Q: What does r²SCAN give for a (1 1 0)-oriented surface of HgBeS₂ [I-42d] (S-terminated, with HgBe beneath)?
A: The mean in-plane tensile surface stress is 0.4 N/m.

Task: estimate the r²SCAN result for a (0001)-oriented surface of Ca₂Ni₇ [R-3m] (Ca-terminated, with 3 Ni beneath).
Answer: vacuum work function 2.09 eV

Task: estimate the r²SCAN+rVV10 result for the (110) surface of Cu2HgGeTeSe3 [Cm] (ending in half a plane of Hg over Te and, on the other side, ending in half a plane of Hg over Se).
Answer: average surface formation energy 0.50 J/m^2 and average tensile surface stress (τ_11 + τ_22)/2 0.1 N/m

Task: estimate the r²SCAN result for a (10-12)-oriented surface of magnetoplumbite-type strontium dodecaaluminate (terminated by a half layer of Al, with AlO beneath).
Answer: surface energy σ 2.44 J/m^2

Q: What does HSE give for a (0 1 1)-oriented surface of C₅H₆N₃NaO₇ [P2₁/m] (terminated by a half layer of H, with O, a half layer of H and Na beneath, from the bulk band edges)?
A: The electron affinity χ is 3.44 eV.

Q: What does r²SCAN+rVV10 with HSE06 band edges give for Te on Cd's site in Cd4TeSe3 [R3m] (site 3a at 0 0 0.49, in the growth that favours it most) (remark: further charges may be stable)?
A: The defect formation energy of the +2 charge state for E_F at the valence band edge is 1.87 eV, the defect formation energy of the +1 charge state for E_F at the valence band edge is 1.64 eV, the defect formation energy of the 0 charge state for E_F at the valence band edge is 1.75 eV, the defect formation energy of the -1 charge state for E_F at the valence band edge is 2.82 eV and the defect formation energy of the -2 charge state for E_F at the valence band edge is 4.04 eV.

Q: What does RPA+ on r²SCAN's orbitals give for Te migration by the vacancy mechanism in GaAs (zinc-blende, on As's site, paired with a vacancy of As, charge +2) (remark: The guest and the vacancy have formal charges of one sign, so they may repel, and be kept together only by the definition; The lowest form's or the saddle's largest moves, in the smaller cell and then in HSE06, add up to over 0.8 Å, so HSE06's value is less sure; this method missed its lab check)?
A: The 3D migration barrier is 2.73 eV.

Task: estimate the HSE result for a lithium atom occupying a zinc lattice site neighboring interstitial hydrogen (Li(Zn)–Hᵢ) in sphalerite zinc monoselenide.
Answer: binding energy E_b (Fermi level at the valence band maximum, positive = bound) 0.77 eV, binding energy E_b (Fermi level in the middle of the gap, positive = bound) 0.77 eV, binding energy E_b (Fermi level at the conduction band minimum, positive = bound) -0.35 eV and binding energy E_b (neutral defects, positive = bound) 3.00 eV